First-principles data

YSc$_{2}$N$_{3}$ (yttrium scandium nitride) (P$\bar{3}$m1, trigonal), (10$\bar{1}$2) surface plane by r2SCAN -> specific surface energy 1.2 J/m2
Ag$_{2}$Ga$_{2}$TeS$_{3}$ (C2, monoclinic) by r²SCAN+rVV10 -> B$_{0}$ 60 GPa
CuInGeS$_{4}$ (I$\bar{4}$, tetragonal) by HSE06 -> calculated direct band gap 2.44 eV
Ca3Au4 (R-3) by r²SCAN+rVV10 -> total magnetic moment per atom 0.0 Bohr magnetons per atom
CaCo$_{2}$Ge$_{2}$ (calcium cobalt germanide) (I4/mmm, tetragonal) by r2SCAN -> cell volume per atom 16 Å3/atom
hcp Os by r²SCAN+rVV10 -> calculated density 22.70 g/cc, cohesive energy per atom 8.60 eV atom⁻¹, electronic density of states at the Fermi level N(E$_{F}$) 0.574 per eV per atom; vs observed: density = 22.58 g/cm³ (hexagonal, 293 K), cohesive energy = 787 kJ/mol (enthalpy of atomization at 298 K)
Ba$_{3}$MgSi$_{2}$O$_{8}$(001) surface (C2/c, monoclinic) by r2SCAN (remark: may be polar) -> specific surface energy 1.9 J/m2
Mg-Pd-Sn compound MgPd$_{2}$Sn$_{2}$ (Pmmn, orthorhombic), (010) surface plane by r2SCAN -> adsorption energy of intact CO$_{2}$ (r²SCAN) -1.22 eV
half-Heusler ScPdSb (F$\bar{4}$3m, cubic) by r2SCAN -> formation energy -1.1 eV atom⁻¹
Y$_{7}$WSi$_{8}$O$_{28}$ (P1, triclinic) by r2SCAN -> formation energy -3.3 eV atom⁻¹
Hf-Ga compound Hf$_{5}$Ga$_{3}$ (P6$_{3}$/mcm, hexagonal), (21$\bar{3}$2) surface plane by r2SCAN -> specific surface energy 2.1 J/m2
PdSe (palladium selenide) (P4$_{2}$/mbc, tetragonal), B interstitial by a hydrogen-like model (on r²SCAN's band mass) (remark: a hydrogen-like estimate) -> depth of the donor charge transition level from the CBM 0.01 eV
TiTaSi (titanium tantalum silicide) (Fmmm, orthorhombic) by r2SCAN -> B$_{0}$ 189 GPa
Sr-Cu-Ga compound SrCuGa (P2$_{1}$3, cubic), (110) surface plane by r²SCAN+rVV10 -> work function Φ 2.7 eV
Y$_{16}$Bi$_{15}$VO$_{48}$ (yttrium bismuth vanadium oxide) (P1, triclinic) by r2SCAN -> B$_{0}$ 47 GPa
Ta$_{4}$NiB (tantalum nickel boride) (P4/mcc, tetragonal), (112) surface plane, without spin polarization by r2SCAN -> specific surface energy 3.1 J/m2
PbGeS$_{3}$ (P2$_{1}$/c, monoclinic) by DD-RSH-CAM with spin-orbit coupling -> calculated band-gap energy 2.9 eV; vs observed: band gap = 2.57 eV (monoclinic)
Cs$_{6}$BaBr$_{8}$ (cesium barium bromide) (R$\bar{3}$, rhombohedral) by HSE06 -> calculated direct band gap 5.40 eV, calculated energy gap including spin-orbit interaction 5.19 eV
Th-Pd compound Th$_{5}$Pd$_{2}$ (C2/c, monoclinic) by r2SCAN -> rigidity modulus 21 GPa, modulus of elasticity in tension 57 GPa
Mg$_{17}$Zn$_{9}$MoO$_{27}$ (magnesium zinc molybdenum oxide) (R3m, rhombohedral) by r2SCAN -> rigidity modulus 94 GPa, modulus of elasticity in tension 237 GPa
CaHfAs$_{2}$ (calcium hafnium arsenide) (R$\bar{3}$m, rhombohedral) by r2SCAN -> calculated density 6.72 g/cc, energy above the convex hull of competing phases -138 meV atom⁻¹, cohesive energy per atom 4.90 eV atom⁻¹, electronic density of states at the Fermi level N(E$_{F}$) 0.11 per eV per atom
Zn$_{7}$Sn$_{8}$BiAs$_{16}$ (zinc tin bismuth arsenide) (I$\bar{4}$, tetragonal) by HSEsol -> total magnetic moment per atom 0.0 Bohr magnetons per atom
La$_{3}$BiCu$_{2}$O$_{8}$ (lanthanum bismuth copper oxide) (Amm2, orthorhombic) by r2SCAN -> B$_{0}$ 132 GPa
YBiTe3 (P21/m) by r²SCAN+D4 -> cell volume per atom 36 Å3/atom